the gas-phase reaction GaH3 → GaH2 + H was studied in a collision-limit estimate on r²SCAN-D4//PBE0-D3(BJ) (remark: not checked against measurements), where its log10 of an upper bound on the high-pressure rate constant in s⁻¹ (200 °C) equals -19.2, its log10 of an upper bound on the high-pressure rate constant in s⁻¹ (300 °C) equals -12.9 and its log10 of an upper bound on the high-pressure rate constant in s⁻¹ (400 °C) equals -8.4. the gas-phase reaction [Ta(NH2)5]2 → 2 Ta(NH2)5 was studied in a collision-limit estimate on r²SCAN-D4//PBE0-D3(BJ) (remark: not checked against measurements), where its log10 of an upper bound on the high-pressure rate constant in s⁻¹ (200 °C) equals 7.6, its log10 of an upper bound on the high-pressure rate constant in s⁻¹ (300 °C) equals 10.0 and its log10 of an upper bound on the high-pressure rate constant in s⁻¹ (400 °C) equals 11.6. Within a collision-limit estimate on CCSD(T)//PBE0-D3(BJ), the gas-phase reaction MgCl(SH) → MgCl + SH (remark: not checked against measurements) is found to have a log10 of an upper bound on the high-pressure rate constant in s⁻¹ (200 °C) of -21.2, a log10 of an upper bound on the high-pressure rate constant in s⁻¹ (300 °C) of -14.6 and a log10 of an upper bound on the high-pressure rate constant in s⁻¹ (400 °C) of -9.9. Within a collision-limit estimate on CCSD(T)//PBE0-D3(BJ), the gas-phase reaction NH3 → NH2 + H (remark: not checked against measurements) is found to have a log10 of an upper bound on the high-pressure rate constant in s⁻¹ (200 °C) of -32.4, a log10 of an upper bound on the high-pressure rate constant in s⁻¹ (300 °C) of -23.8 and a log10 of an upper bound on the high-pressure rate constant in s⁻¹ (400 °C) of -17.7. Within a collision-limit estimate on ωB97M-V//PBE0-D3(BJ), the gas-phase reaction Al(tfac)3 → Al(tfac)2 + tfac (tfac: trifluoroacetylacetonato) (remark: not checked against measurements; the program warned about an electronic state) is found to have a log10 of an upper bound on the high-pressure rate constant in s⁻¹ (200 °C) of -30.0, a log10 of an upper bound on the high-pressure rate constant in s⁻¹ (300 °C) of -20.9 and a log10 of an upper bound on the high-pressure rate constant in s⁻¹ (400 °C) of -14.6. the gas-phase reaction [GaH2Br]2 → 2 GaH2Br was studied in a collision-limit estimate on PBE0-D3(BJ) (remark: not checked against measurements), where its log10 of an upper bound on the high-pressure rate constant in s⁻¹ (200 °C) equals 6.5, its log10 of an upper bound on the high-pressure rate constant in s⁻¹ (300 °C) equals 8.4 and its log10 of an upper bound on the high-pressure rate constant in s⁻¹ (400 °C) equals 9.8. the gas-phase reaction [Mg(NCO)2]2 → 2 Mg(NCO)2 was studied in a collision-limit estimate on CCSD(T)//PBE0-D3(BJ) (remark: not checked against measurements), where its log10 of an upper bound on the high-pressure rate constant in s⁻¹ (200 °C) equals -5.8, its log10 of an upper bound on the high-pressure rate constant in s⁻¹ (300 °C) equals -1.7 and its log10 of an upper bound on the high-pressure rate constant in s⁻¹ (400 °C) equals 1.1. Within a collision-limit estimate on r²SCAN-D4//PBE0-D3(BJ), the gas-phase reaction AsH2Et → AsH2 + Et (remark: not checked against measurements) is found to have a log10 of an upper bound on the high-pressure rate constant in s⁻¹ (200 °C) of -6.3, a log10 of an upper bound on the high-pressure rate constant in s⁻¹ (300 °C) of -1.9 and a log10 of an upper bound on the high-pressure rate constant in s⁻¹ (400 °C) of 1.2.